Relaxed structures from a DFT study of interstitial O near the interface of SiO2 on 4H-SiC(11-20)

They can include metastable forms and reference structures, such as a clean host or a free molecule. Learned potentials proposed many of the starting structures, and made any amorphous part.

A periodic cell (C80H4O58Si106, charge -2), relaxed in r2SCAN:
248
Lattice="10.6618 0 0 0 10.0772 0 0.455 0.5969 26.1351" pbc="T T T"
C 6.399 9.602 0.429
C 8.132 2.123 0.501
Si 2.786 0.15 0.632
C 2.826 2.065 0.581
C 4.501 6.981 0.563
Si 8.115 0.209 0.673
Si 4.576 5.156 0.699
C 10.075 7.215 0.736
Si 6.281 7.682 0.704
C 1.079 9.507 0.736
Si 1.037 2.63 0.775
Si 6.343 2.711 0.778
C 0.947 4.522 0.777
C 6.348 4.576 0.821
Si 9.934 5.348 0.794
Si 1.196 7.661 0.897
Si 5.432 0.068 2.134
Si 9.045 2.719 2.132
Si 0.121 0.155 2.219
Si 3.718 2.65 2.19
C 3.689 4.53 2.239
C 7.381 7.028 2.203
Si 3.825 7.747 2.244
Si 9.062 7.75 2.229
O 5.513 8.385 2.178
C 3.562 9.691 2.207
C 8.998 9.653 2.219
C 0.139 2.04 2.265
C 5.472 2.025 2.259
C 9.059 4.587 2.275
Si 1.931 5.173 2.289
Si 7.28 5.201 2.305
C 2.007 7.035 2.375
C 8.156 2.097 3.721
Si 6.335 7.782 3.659
Si 2.778 0.178 3.754
Si 8.135 0.208 3.776
C 2.796 2.067 3.764
Si 1.023 2.68 3.797
Si 6.353 2.668 3.774
C 1.025 4.56 3.825
C 6.358 4.558 3.819
Si 4.577 5.179 3.794
Si 9.92 5.212 3.804
C 9.934 7.112 3.795
Si 1.054 7.711 3.818
C 1.01 9.604 3.784
C 6.407 9.709 3.842
C 4.569 7.025 3.861
Si 0.132 0.16 5.316
Si 5.476 0.183 5.31
C 0.132 2.057 5.337
C 5.458 2.074 5.339
Si 3.684 2.68 5.306
Si 9.021 2.7 5.285
C 3.683 4.551 5.343
C 9.022 4.583 5.34
Si 1.919 5.201 5.34
Si 7.241 5.228 5.323
C 7.247 7.112 5.304
Si 3.697 7.708 5.321
Si 9.01 7.731 5.306
C 3.689 9.61 5.308
C 9.028 9.624 5.321
C 1.916 7.095 5.37
Si 2.803 0.158 6.839
Si 8.124 0.17 6.839
C 8.126 2.068 6.845
Si 6.363 7.726 6.825
C 2.792 2.052 6.857
Si 1.019 2.683 6.864
Si 6.348 2.695 6.854
C 1.022 4.572 6.885
C 6.356 4.58 6.877
Si 4.58 5.206 6.854
Si 9.909 5.213 6.859
C 4.585 7.099 6.873
C 9.911 7.106 6.867
Si 1.023 7.724 6.87
C 1.024 9.613 6.87
C 6.349 9.617 6.872
C 5.459 2.064 8.411
C 10.786 2.064 8.42
Si 3.68 2.682 8.38
Si 9.01 2.69 8.382
C 3.689 4.571 8.406
C 9.02 4.578 8.404
Si 1.916 5.206 8.405
Si 7.245 5.213 8.393
C 1.919 7.102 8.416
C 7.248 7.106 8.395
Si 3.698 7.723 8.384
Si 9.021 7.729 8.386
C 3.685 9.611 8.399
C 9.014 9.619 8.396
Si 5.462 10.243 8.389
Si 10.79 10.246 8.393
C 2.785 2.057 9.922
C 8.118 2.065 9.937
Si 6.342 2.688 9.941
C 6.359 4.577 9.948
Si 4.583 5.203 9.93
Si 9.914 5.209 9.923
C 4.59 7.096 9.922
C 9.921 7.104 9.935
Si 1.031 7.728 9.935
Si 6.365 7.728 9.916
C 1.011 9.621 9.949
C 6.345 9.617 9.943
Si 2.79 10.241 9.923
Si 8.122 10.246 9.922
Si 1.011 2.689 9.954
C 1.027 4.576 9.957
Si 3.664 2.679 11.444
Si 3.703 7.713 11.437
C 5.441 2.067 11.498
C 10.77 2.08 11.53
Si 9 2.691 11.465
C 3.694 4.561 11.476
C 9.033 4.58 11.468
Si 1.927 5.209 11.483
Si 7.255 5.208 11.468
C 1.928 7.104 11.475
C 7.279 7.104 11.457
Si 9.049 7.735 11.463
C 3.676 9.603 11.474
C 9.005 9.622 11.47
Si 5.442 10.251 11.466
Si 10.78 10.258 11.482
C 2.731 2.035 12.933
C 4.649 7.036 12.917
C 8.08 2.048 13.007
Si 6.326 2.688 13.046
C 6.376 4.571 13.033
Si 4.595 5.159 13.011
Si 9.947 5.232 12.976
C 9.952 7.114 13.017
Si 1.071 7.744 13.017
Si 6.383 7.739 12.96
C 0.996 9.62 13.027
C 6.303 9.63 13.006
Si 2.763 10.232 13
Si 8.082 10.227 12.996
Si 1.013 2.725 13.075
C 1.078 4.622 13.064
Si 8.966 2.733 14.45
Si 3.856 7.68 14.409
Si 3.563 2.595 14.451
C 9.033 4.612 14.49
Si 7.282 5.301 14.504
C 2.073 7.206 14.541
C 7.26 7.161 14.512
Si 9.019 7.703 14.536
C 3.718 9.522 14.494
C 8.984 9.558 14.482
Si 10.693 10.218 14.524
C 5.352 2.04 14.579
C 10.71 2.037 14.607
C 3.721 4.499 14.601
Si 1.987 5.325 14.607
Si 5.446 10.222 14.59
H 8.492 9.934 15.387
H 2.869 2.087 15.651
O 0.956 5.051 15.839
O 4.756 7.265 15.751
O 3.055 9.476 15.824
O 5.467 2.695 15.895
O 6.433 5.009 15.872
Si 10.011 5.313 15.924
O 9.698 6.924 15.866
O 0.557 9.467 15.88
O 6.195 9.468 15.852
O 8.426 2.348 15.97
O 0.314 2.423 16.026
Si 4.983 4.288 15.996
Si 6.295 7.82 15.979
Si 1.778 8.403 15.962
Si 9.65 2.808 16.961
O 9.588 4.43 17.231
O 1.646 7.584 17.336
O 4.346 4.623 17.428
O 6.95 7.486 17.429
O 9.602 2.074 18.363
Si 1.738 7.79 18.932
Si 7.169 8.136 18.913
Si 4.558 4.276 18.986
O 8.621 8.872 18.97
O 5.863 9.082 19.111
O 3.323 8.029 19.169
O 3.991 2.812 19.271
O 6.133 4.306 19.326
O 0.648 8.931 19.321
O 3.687 10.429 19.558
O 1.405 6.469 19.813
Si 4.407 9.033 19.816
Si 9.286 2.11 19.948
O 3.757 5.323 19.889
Si 9.856 9.201 19.998
O 7.177 7.095 20.134
Si 3.3 1.733 20.228
O 1.709 1.988 20.247
O 7.741 2.449 20.23
O 9.69 0.653 20.465
O 10.169 3.206 20.73
Si 6.851 3.722 20.664
Si 2.469 5.703 20.784
Si 0.99 2.972 21.317
O 7.729 4.895 21.318
O 1.752 4.395 21.377
O 9.798 8.363 21.363
O 4.59 8.66 21.368
Si 7.166 6.381 21.593
O 5.712 3.354 21.723
O 3.751 1.734 21.77
O 3.008 6.634 21.989
O 5.645 6.387 22.148
Si 4.394 7.397 22.371
Si 5.026 2.212 22.635
O 8.112 7.052 22.701
O 6.06 1.006 22.795
O 1.011 2.296 22.787
Si 9.045 8.365 22.801
O 8.117 9.656 23.012
Si 7.319 0.753 23.798
O 8.211 2.11 23.824
O 4.356 7.95 23.861
O 4.542 2.794 24.037
O 10.104 3.85 24.044
O 10.166 8.258 23.956
Si 0.886 3.145 24.172
O 2.278 3.986 24.306
O 7.621 4.6 24.419
Si 8.696 3.367 24.745
Si 3.67 3.603 25.129
O 6.564 10.594 25.204
Si 3.944 8.324 25.38
Si 10.319 8.962 25.411
O 4.37 5.015 25.502
Si 7.759 5.824 25.528
O 7.433 7.421 25.452
O 0.97 9.955 25.51
O 3.893 9.971 25.506
O 9.182 10.115 25.488
O 0.77 2.459 25.631
H 6.042 2.873 25.738
O 9.376 5.644 25.704
O 2.436 7.744 25.669
H 1.939 5.515 26.046

A periodic cell (C80H4O58Si106, charge -1, net moment 1 μB), relaxed in r2SCAN:
248
Lattice="10.6618 0 0 0 10.0772 0 0.455 0.5969 26.1351" pbc="T T T"
C 4.556 7.13 0.528
Si 2.848 0.169 0.63
C 2.847 2.088 0.596
C 8.098 2.073 0.552
Si 7.999 0.153 0.72
Si 4.603 5.225 0.67
C 10.187 7.218 0.681
Si 6.31 2.643 0.798
Si 1.043 2.651 0.785
C 0.935 4.537 0.787
C 6.327 4.53 0.819
Si 9.913 5.361 0.782
C 1.117 9.538 0.754
Si 1.245 7.685 0.857
C 6.375 9.543 0.87
O 7.858 7.288 1.55
Si 9.017 2.707 2.133
Si 9.284 7.878 2.137
Si 5.474 0.102 2.239
Si 0.158 0.206 2.233
Si 3.721 2.679 2.199
C 3.7 4.579 2.225
Si 3.783 7.727 2.206
C 3.677 9.615 2.227
C 9.061 9.699 2.238
C 5.458 2.012 2.321
C 0.138 2.077 2.277
C 9.001 4.609 2.27
Si 1.923 5.176 2.283
Si 7.161 5.051 2.377
C 2.025 7.046 2.356
C 7.028 6.849 2.525
C 8.131 2.072 3.743
Si 2.81 0.167 3.765
Si 8.131 0.174 3.778
C 2.796 2.069 3.759
Si 6.329 2.626 3.84
Si 1.017 2.693 3.807
C 1.012 4.577 3.822
Si 4.563 5.193 3.797
Si 9.891 5.215 3.791
C 4.567 7.096 3.815
C 9.909 7.126 3.755
Si 1.058 7.726 3.813
C 1.037 9.617 3.786
C 6.3 4.484 3.901
Si 6.301 7.768 3.904
C 6.349 9.628 3.857
Si 0.133 0.168 5.322
C 0.126 2.062 5.343
Si 3.676 2.681 5.317
Si 9.01 2.69 5.298
C 3.667 4.572 5.341
C 9.01 4.584 5.34
Si 1.897 5.205 5.349
Si 3.668 7.724 5.331
Si 9.01 7.733 5.314
C 3.678 9.611 5.332
C 9.017 9.619 5.329
Si 5.456 0.16 5.368
C 5.442 2.037 5.383
Si 7.225 5.196 5.363
C 1.897 7.099 5.366
C 7.24 7.093 5.39
Si 2.788 0.168 6.862
Si 8.122 0.169 6.863
C 2.782 2.062 6.864
C 8.12 2.066 6.859
Si 1.007 2.687 6.879
Si 6.338 2.683 6.89
C 1.01 4.575 6.89
C 6.342 4.571 6.905
Si 4.567 5.204 6.871
Si 9.898 5.21 6.87
C 4.571 7.099 6.869
C 9.9 7.105 6.865
Si 1.011 7.729 6.882
Si 6.35 7.724 6.901
C 1.012 9.617 6.877
C 6.347 9.609 6.906
C 5.449 2.062 8.435
C 10.779 2.067 8.431
Si 3.671 2.685 8.399
Si 9.004 2.69 8.401
C 3.679 4.574 8.415
C 9.012 4.579 8.412
Si 1.905 5.208 8.417
Si 7.236 5.207 8.423
C 1.908 7.104 8.417
C 7.243 7.099 8.43
Si 3.684 7.726 8.396
Si 9.015 7.729 8.402
C 3.676 9.614 8.409
C 9.008 9.618 8.41
Si 5.454 10.245 8.422
Si 10.783 10.25 8.411
C 2.778 2.06 9.933
C 8.112 2.067 9.949
Si 4.576 5.205 9.945
Si 9.909 5.211 9.937
C 4.583 7.099 9.925
C 9.916 7.106 9.94
Si 1.024 7.732 9.946
Si 6.359 7.729 9.947
Si 2.783 10.244 9.94
Si 8.116 10.249 9.942
Si 1.005 2.692 9.97
Si 6.335 2.689 9.966
C 1.021 4.579 9.964
C 6.351 4.577 9.966
C 1.005 9.624 9.958
C 6.34 9.618 9.962
Si 3.698 7.717 11.447
C 5.435 2.07 11.514
C 10.765 2.084 11.54
Si 3.659 2.683 11.459
Si 8.996 2.695 11.481
C 3.689 4.565 11.484
C 9.029 4.583 11.476
Si 1.923 5.213 11.494
Si 7.251 5.211 11.486
C 1.923 7.107 11.476
C 7.277 7.107 11.472
Si 9.046 7.739 11.476
C 3.671 9.607 11.482
C 9.002 9.626 11.481
Si 5.437 10.255 11.486
Si 10.776 10.262 11.498
C 2.727 2.04 12.944
C 4.649 7.04 12.918
C 8.077 2.054 13.016
C 6.374 4.576 13.044
Si 4.593 5.164 13.022
Si 9.947 5.237 12.986
C 9.95 7.12 13.022
Si 1.069 7.75 13.022
Si 6.382 7.745 12.975
C 0.993 9.626 13.037
C 6.302 9.636 13.018
Si 2.759 10.238 13.011
Si 8.08 10.233 13.011
Si 1.01 2.73 13.09
Si 6.324 2.694 13.063
C 1.076 4.626 13.07
Si 3.858 7.687 14.411
Si 3.56 2.602 14.464
Si 8.966 2.74 14.459
C 9.035 4.62 14.495
Si 7.286 5.309 14.513
C 2.075 7.211 14.532
C 7.26 7.168 14.52
Si 9.019 7.71 14.546
C 3.719 9.529 14.496
C 8.983 9.565 14.494
Si 10.693 10.221 14.542
C 5.349 2.047 14.591
C 10.708 2.041 14.621
C 3.721 4.506 14.608
Si 1.988 5.333 14.614
Si 5.444 10.23 14.602
H 8.491 9.937 15.4
H 2.859 2.097 15.66
O 4.757 7.27 15.75
O 0.957 5.058 15.843
O 3.053 9.486 15.819
O 5.462 2.703 15.905
O 6.439 5.013 15.878
Si 10.013 5.323 15.931
O 9.702 6.933 15.87
O 0.556 9.457 15.891
O 6.193 9.476 15.86
O 0.305 2.434 16.037
O 8.418 2.361 15.975
Si 4.988 4.298 16.002
Si 6.293 7.829 15.985
Si 1.786 8.402 15.956
Si 9.639 2.824 16.969
O 9.583 4.446 17.237
O 1.71 7.547 17.307
O 4.367 4.646 17.435
O 6.952 7.5 17.431
O 9.577 2.095 18.368
Si 1.819 7.782 18.896
Si 7.201 8.164 18.902
O 8.678 8.853 18.94
Si 4.599 4.243 18.975
O 3.408 8.011 19.131
O 5.914 9.142 19.114
O 4.073 2.749 19.193
O 0.737 8.949 19.232
O 6.171 4.298 19.328
O 3.666 10.403 19.638
O 1.46 6.476 19.786
Si 4.456 9.034 19.815
O 3.766 5.231 19.913
Si 9.949 9.188 19.925
Si 9.3 2.09 19.958
O 7.177 7.119 20.119
Si 3.312 1.761 20.196
O 1.728 2.057 20.188
O 7.759 2.43 20.285
O 9.765 0.63 20.412
Si 6.897 3.74 20.673
O 10.169 3.182 20.759
Si 2.481 5.682 20.774
Si 1.006 2.978 21.31
O 7.787 4.923 21.298
O 9.969 8.308 21.272
O 1.709 4.427 21.408
O 4.65 8.63 21.359
Si 7.218 6.409 21.575
O 3.714 1.893 21.745
O 5.768 3.42 21.764
O 3.052 6.608 21.964
O 5.713 6.387 22.181
Si 4.434 7.367 22.346
Si 5.017 2.276 22.607
O 8.188 7.118 22.641
O 5.967 0.99 22.654
Si 9.158 8.409 22.669
O 8.301 9.778 22.67
O 1.052 2.275 22.775
Si 7.194 10.551 23.577
O 4.305 7.902 23.839
O 10.2 8.352 23.909
O 4.548 2.828 24.04
O 9.969 3.575 24.033
O 7.888 1.862 24.096
Si 0.846 3.076 24.177
O 2.224 3.972 24.334
O 7.598 4.479 24.464
O 6.508 9.434 24.501
Si 8.574 3.167 24.794
Si 3.656 3.642 25.118
O 7.383 7.304 25.324
Si 3.906 8.373 25.312
Si 10.335 8.99 25.392
O 3.875 10.02 25.449
O 4.332 5.077 25.503
Si 7.77 5.742 25.522
O 0.951 10.03 25.544
O 2.437 7.764 25.62
O 9.075 9.986 25.568
O 0.769 2.46 25.672
O 9.396 5.65 25.663
H 5.989 2.783 25.78
H 1.909 5.535 26.048
Si 6.58 8.67 25.974

A periodic cell (C80H4O58Si106), relaxed in r2SCAN:
248
Lattice="10.6618 0 0 0 10.0772 0 0.455 0.5969 26.1351" pbc="T T T"
Si 7.95 0.416 0.253
C 8.002 2.263 0.319
Si 2.789 0.179 0.619
C 2.793 2.103 0.568
C 4.531 7.117 0.645
Si 6.332 7.657 0.642
C 6.416 9.547 0.585
Si 6.262 2.812 0.692
Si 4.536 5.232 0.701
C 10 7.267 0.714
Si 0.987 2.651 0.765
C 0.904 4.558 0.775
C 6.301 4.665 0.774
Si 9.886 5.377 0.758
C 1.073 9.529 0.786
Si 1.14 7.693 0.874
O 9.13 0.19 1.322
Si 5.463 0.183 2.149
Si 9.001 2.705 2.069
C 5.466 2.071 2.212
Si 3.685 2.687 2.169
C 3.669 4.572 2.226
C 9.008 4.618 2.245
C 7.259 7.125 2.209
Si 3.707 7.736 2.244
C 3.688 9.641 2.191
Si 0.199 0.161 2.322
C 0.12 2.056 2.274
Si 1.893 5.179 2.282
Si 7.229 5.237 2.282
Si 9.065 7.703 2.287
C 1.965 7.051 2.356
C 9.18 9.519 2.554
C 2.808 2.068 3.737
C 8.129 2.071 3.686
C 6.355 9.627 3.726
Si 2.849 0.175 3.776
Si 1.019 2.685 3.795
Si 6.351 2.688 3.758
C 1.022 4.561 3.818
C 6.344 4.579 3.794
Si 4.57 5.208 3.772
Si 9.91 5.184 3.805
C 4.604 7.109 3.768
C 9.937 7.071 3.819
Si 1.054 7.72 3.84
Si 6.374 7.741 3.76
C 1.117 9.607 3.833
Si 8.125 0.185 3.854
Si 0.161 0.163 5.336
Si 5.48 0.172 5.299
C 0.136 2.055 5.327
C 5.475 2.065 5.305
Si 3.694 2.688 5.291
Si 9.022 2.681 5.28
C 3.693 4.577 5.315
C 9.015 4.564 5.329
Si 1.918 5.201 5.343
Si 7.242 5.205 5.325
C 7.255 7.104 5.306
Si 3.711 7.727 5.317
Si 9.033 7.72 5.336
C 3.722 9.616 5.316
C 1.937 7.093 5.36
C 9.033 9.611 5.364
C 2.805 2.061 6.835
C 8.135 2.059 6.836
C 4.596 7.099 6.848
Si 6.369 7.726 6.848
C 6.369 9.615 6.844
Si 2.814 0.166 6.851
Si 8.144 0.165 6.88
Si 1.024 2.682 6.867
Si 6.359 2.685 6.852
C 1.028 4.569 6.875
C 6.36 4.575 6.863
Si 4.585 5.205 6.855
Si 9.914 5.199 6.864
C 9.923 7.096 6.869
Si 1.039 7.722 6.881
C 1.037 9.611 6.877
C 5.468 2.062 8.394
C 10.797 2.062 8.413
Si 3.689 2.683 8.379
Si 9.021 2.686 8.388
C 3.697 4.572 8.393
C 9.027 4.573 8.397
Si 1.922 5.203 8.41
Si 7.253 5.205 8.398
C 1.928 7.099 8.41
C 7.259 7.101 8.386
Si 3.704 7.722 8.385
Si 9.035 7.724 8.403
C 3.697 9.611 8.391
C 9.027 9.613 8.412
Si 5.472 10.243 8.387
Si 10.803 10.245 8.412
C 2.796 2.056 9.911
C 8.127 2.062 9.93
Si 6.352 2.685 9.943
C 6.367 4.574 9.938
Si 4.591 5.201 9.932
Si 9.923 5.205 9.931
C 4.599 7.095 9.909
C 9.931 7.1 9.935
Si 1.04 7.726 9.944
Si 6.373 7.725 9.922
C 6.355 9.615 9.93
Si 2.801 10.24 9.93
Si 8.132 10.244 9.94
Si 1.021 2.687 9.959
C 1.036 4.573 9.951
C 1.023 9.618 9.951
Si 3.675 2.678 11.444
Si 3.711 7.711 11.439
C 5.452 2.065 11.489
C 10.78 2.078 11.523
Si 9.009 2.689 11.47
C 3.703 4.56 11.468
C 9.04 4.577 11.464
Si 1.936 5.207 11.487
Si 7.263 5.205 11.472
C 1.936 7.101 11.472
C 7.286 7.103 11.451
Si 9.057 7.733 11.473
C 3.686 9.601 11.469
C 9.014 9.62 11.475
Si 5.45 10.25 11.468
Si 10.79 10.256 11.492
C 2.742 2.033 12.925
C 4.656 7.034 12.91
C 8.09 2.046 13.003
Si 6.336 2.687 13.049
C 6.384 4.57 13.028
Si 4.603 5.157 13.013
Si 9.955 5.23 12.981
C 9.959 7.112 13.017
Si 1.079 7.742 13.023
Si 6.39 7.738 12.964
C 1.005 9.618 13.027
C 6.311 9.629 13.002
Si 2.771 10.231 13.004
Si 8.09 10.226 13.005
Si 1.024 2.723 13.076
C 1.086 4.62 13.06
Si 3.862 7.678 14.408
Si 3.572 2.593 14.451
Si 8.977 2.731 14.451
C 9.042 4.611 14.489
Si 7.291 5.299 14.507
C 2.079 7.204 14.541
C 7.267 7.159 14.511
Si 9.026 7.702 14.543
C 3.726 9.52 14.494
C 8.992 9.557 14.487
Si 10.702 10.216 14.53
C 5.36 2.039 14.579
C 10.722 2.035 14.603
C 3.728 4.497 14.596
Si 1.996 5.324 14.61
Si 5.453 10.221 14.595
H 8.502 9.932 15.393
H 2.869 2.081 15.643
O 4.761 7.257 15.744
O 0.964 5.05 15.838
O 3.064 9.473 15.821
O 5.466 2.695 15.895
O 6.439 5.005 15.87
Si 10.019 5.311 15.928
O 9.705 6.922 15.868
O 0.566 9.464 15.883
O 6.203 9.463 15.85
O 8.44 2.342 15.968
O 0.329 2.426 16.015
Si 4.987 4.29 15.998
Si 6.297 7.815 15.982
Si 1.787 8.402 15.969
Si 9.667 2.804 16.955
O 9.597 4.424 17.232
O 1.659 7.587 17.348
O 4.344 4.638 17.425
O 6.937 7.478 17.437
O 9.638 2.061 18.354
Si 1.73 7.803 18.943
Si 7.161 8.129 18.917
Si 4.534 4.295 18.984
O 8.606 8.88 18.96
O 5.857 9.069 19.143
O 3.307 8.053 19.204
O 3.943 2.841 19.271
O 6.105 4.308 19.342
O 0.634 8.943 19.321
O 3.714 10.452 19.607
O 1.394 6.493 19.843
Si 4.404 9.04 19.847
Si 9.288 2.11 19.927
O 3.751 5.349 19.901
Si 9.839 9.215 19.98
O 7.188 7.088 20.145
Si 3.264 1.757 20.225
O 1.669 1.983 20.236
O 7.736 2.44 20.185
O 9.676 0.659 20.474
Si 6.849 3.699 20.647
O 10.142 3.215 20.734
Si 2.46 5.715 20.796
Si 0.97 2.983 21.299
O 7.719 4.868 21.325
O 1.742 4.4 21.379
O 9.755 8.378 21.35
O 4.581 8.661 21.407
Si 7.165 6.358 21.588
O 5.756 3.277 21.737
O 3.667 1.808 21.786
O 3.008 6.619 22.03
O 5.649 6.376 22.169
Si 4.399 7.383 22.382
Si 4.951 2.232 22.646
O 8.112 7.02 22.718
O 0.988 2.321 22.788
Si 8.99 8.373 22.766
O 5.853 0.937 22.932
O 7.951 9.608 22.956
Si 7.202 0.702 23.79
O 8.008 2.132 23.772
O 4.399 7.92 23.904
O 10.119 8.306 23.936
O 4.487 2.922 24.017
O 10.008 3.852 23.957
Si 0.815 3.192 24.141
O 2.19 4.065 24.325
O 7.531 4.7 24.321
Si 8.569 3.43 24.594
Si 3.602 3.698 25.107
O 9.03 10.176 25.185
O 6.507 10.622 25.32
O 7.433 7.487 25.43
Si 3.938 8.382 25.37
Si 10.229 9.053 25.368
O 4.274 5.133 25.519
Si 7.733 5.864 25.459
O 3.872 10.024 25.475
O 0.69 2.531 25.619
O 0.865 10.047 25.595
H 5.888 2.991 25.701
O 9.338 5.684 25.653
O 2.441 7.789 25.679
H 1.895 5.54 26.04

A periodic cell (C80H4O58Si106), relaxed in r2SCAN:
248
Lattice="10.6618 0 0 0 10.0772 0 0.455 0.5969 26.1351" pbc="T T T"
C 8.095 2.1 0.519
Si 2.844 0.189 0.602
C 2.832 2.105 0.577
C 4.448 7.079 0.611
Si 6.208 7.591 0.631
C 6.425 9.491 0.635
Si 8.139 0.187 0.709
Si 6.306 2.678 0.749
Si 4.533 5.189 0.695
C 10.249 7.25 0.664
C 1.137 9.555 0.729
Si 1.027 2.675 0.76
C 6.285 4.533 0.79
C 0.914 4.558 0.768
Si 9.902 5.408 0.771
Si 1.299 7.699 0.817
O 8.041 7.288 1.528
Si 9.007 2.75 2.126
Si 5.454 0.143 2.165
Si 0.188 0.238 2.212
Si 3.697 2.678 2.184
C 3.667 4.561 2.236
Si 3.722 7.716 2.246
Si 9.397 7.903 2.159
C 3.684 9.622 2.194
C 9.091 9.72 2.23
C 5.454 2.025 2.264
C 0.131 2.107 2.257
C 8.971 4.664 2.255
Si 7.121 5.122 2.324
Si 1.897 5.18 2.278
C 6.845 6.955 2.262
C 1.997 7.05 2.357
Si 2.816 0.177 3.75
C 2.793 2.07 3.741
C 8.129 2.091 3.717
C 6.372 9.62 3.731
Si 8.149 0.197 3.756
Si 6.332 2.65 3.8
Si 1.014 2.705 3.796
C 0.999 4.585 3.813
Si 4.547 5.192 3.794
Si 9.885 5.23 3.786
C 4.572 7.094 3.803
C 9.931 7.139 3.768
Si 1.066 7.735 3.821
Si 6.319 7.744 3.829
C 1.045 9.628 3.763
C 6.297 4.516 3.854
Si 0.139 0.179 5.308
Si 5.466 0.163 5.299
C 5.451 2.044 5.334
C 0.126 2.07 5.323
Si 3.676 2.683 5.301
Si 9.011 2.701 5.287
C 3.664 4.572 5.329
C 9.007 4.594 5.323
Si 1.894 5.21 5.342
Si 7.224 5.202 5.338
C 7.248 7.103 5.326
Si 3.682 7.725 5.326
Si 9.016 7.746 5.306
C 3.691 9.613 5.298
C 9.019 9.632 5.301
C 1.911 7.105 5.356
Si 2.797 0.17 6.843
Si 8.128 0.177 6.844
C 2.787 2.063 6.841
C 8.123 2.072 6.837
C 9.903 7.112 6.848
C 6.353 9.613 6.842
Si 1.01 2.691 6.867
Si 6.342 2.686 6.863
C 1.009 4.58 6.875
C 6.342 4.575 6.875
Si 4.567 5.205 6.861
Si 9.898 5.215 6.86
C 4.579 7.101 6.852
Si 1.017 7.733 6.874
Si 6.357 7.726 6.861
C 1.018 9.621 6.853
C 5.454 2.063 8.403
C 10.782 2.068 8.41
Si 3.675 2.686 8.384
Si 9.007 2.693 8.389
C 3.681 4.575 8.399
C 9.013 4.581 8.395
Si 1.906 5.209 8.409
Si 7.237 5.208 8.404
C 1.911 7.106 8.403
C 7.245 7.103 8.394
Si 3.689 7.725 8.386
Si 9.018 7.732 8.39
C 3.681 9.614 8.384
C 9.011 9.621 8.384
Si 5.458 10.246 8.386
Si 10.787 10.252 8.396
C 2.782 2.059 9.913
C 8.115 2.067 9.929
Si 6.338 2.687 9.947
C 1.022 4.578 9.95
C 6.353 4.576 9.943
Si 4.577 5.204 9.935
Si 9.909 5.21 9.928
C 4.585 7.098 9.91
C 9.917 7.106 9.924
Si 1.026 7.731 9.938
Si 6.36 7.728 9.926
C 1.009 9.623 9.938
C 6.342 9.618 9.928
Si 2.787 10.243 9.926
Si 8.119 10.248 9.925
Si 1.008 2.691 9.957
Si 3.663 2.68 11.446
Si 3.699 7.713 11.44
C 5.44 2.067 11.492
C 10.769 2.081 11.519
Si 8.998 2.692 11.469
C 3.69 4.562 11.471
C 9.029 4.58 11.462
Si 1.924 5.21 11.486
Si 7.251 5.207 11.474
C 1.924 7.104 11.467
C 7.275 7.105 11.452
Si 9.045 7.736 11.466
C 3.673 9.603 11.466
C 9.002 9.623 11.462
Si 5.438 10.252 11.467
Si 10.778 10.259 11.483
C 2.732 2.035 12.927
C 4.644 7.036 12.912
C 8.08 2.048 13.002
Si 6.326 2.688 13.05
C 6.373 4.571 13.029
Si 4.592 5.159 13.016
Si 9.945 5.231 12.979
C 9.949 7.114 13.01
Si 1.069 7.744 13.02
Si 6.379 7.739 12.963
C 0.994 9.62 13.02
C 6.3 9.63 12.999
Si 2.761 10.232 13.002
Si 8.079 10.228 12.997
Si 1.014 2.725 13.072
C 1.076 4.622 13.059
Si 3.854 7.679 14.413
Si 3.563 2.593 14.453
Si 8.969 2.731 14.451
C 9.033 4.611 14.487
Si 7.283 5.3 14.506
C 2.07 7.205 14.54
C 7.259 7.159 14.507
Si 9.017 7.703 14.536
C 3.717 9.52 14.495
C 8.983 9.558 14.477
Si 10.693 10.218 14.523
C 5.352 2.038 14.579
C 10.714 2.036 14.596
C 3.72 4.497 14.602
Si 1.987 5.325 14.61
Si 5.445 10.22 14.595
H 8.491 9.934 15.382
H 2.864 2.078 15.646
O 4.758 7.259 15.748
O 0.956 5.053 15.838
O 3.055 9.472 15.823
O 6.198 9.462 15.849
O 5.464 2.692 15.894
O 6.433 5.005 15.87
Si 10.01 5.313 15.926
O 9.698 6.924 15.861
O 0.556 9.466 15.876
O 8.441 2.34 15.972
O 0.33 2.43 16.004
Si 4.984 4.286 16.002
Si 6.297 7.814 15.982
Si 1.776 8.402 15.97
Si 9.674 2.803 16.952
O 9.592 4.424 17.23
O 1.642 7.589 17.35
O 4.357 4.623 17.439
O 6.963 7.471 17.427
O 9.673 2.057 18.349
Si 1.745 7.796 18.946
Si 7.194 8.12 18.909
Si 4.562 4.29 18.999
O 8.636 8.876 18.96
O 5.886 9.059 19.115
O 3.327 8.049 19.174
O 3.98 2.838 19.306
O 6.131 4.308 19.36
O 0.656 8.932 19.351
O 3.745 10.446 19.588
Si 4.431 9.03 19.814
Si 9.324 2.11 19.922
O 3.779 5.352 19.905
O 1.423 6.486 19.852
Si 9.856 9.212 19.997
O 7.231 7.086 20.145
Si 3.31 1.737 20.246
O 7.772 2.439 20.171
O 1.715 1.967 20.265
O 9.703 0.66 20.477
O 10.184 3.214 20.725
Si 6.884 3.688 20.655
Si 2.49 5.711 20.805
Si 1.003 2.977 21.308
O 7.76 4.856 21.326
O 1.78 4.392 21.392
O 9.746 8.391 21.374
O 4.624 8.645 21.367
Si 7.212 6.347 21.586
O 3.736 1.753 21.802
O 5.812 3.24 21.756
O 3.047 6.619 22.032
O 5.689 6.358 22.148
Si 4.449 7.378 22.355
Si 5.013 2.194 22.67
O 8.154 6.986 22.735
O 1.001 2.309 22.794
Si 9.023 8.346 22.812
O 5.921 0.917 22.998
O 8.012 9.562 23.125
Si 7.218 0.642 23.925
O 8.108 2.005 23.925
O 4.482 7.953 23.858
O 10.185 8.302 23.945
O 4.53 2.895 24.03
O 10.036 3.797 24.064
Si 0.85 3.147 24.167
O 2.219 4.028 24.33
O 7.588 4.54 24.436
Si 8.643 3.292 24.747
Si 3.634 3.673 25.105
Si 3.982 8.391 25.312
O 7.285 7.367 25.429
Si 10.387 9.008 25.379
O 6.513 10.447 25.387
O 4.294 5.108 25.499
Si 7.724 5.782 25.505
O 1.009 10.041 25.507
O 3.917 10.033 25.456
O 9.177 10.084 25.533
O 0.752 2.482 25.645
O 2.491 7.793 25.575
H 5.998 2.785 25.737
O 9.341 5.742 25.675
H 1.89 5.566 26.034
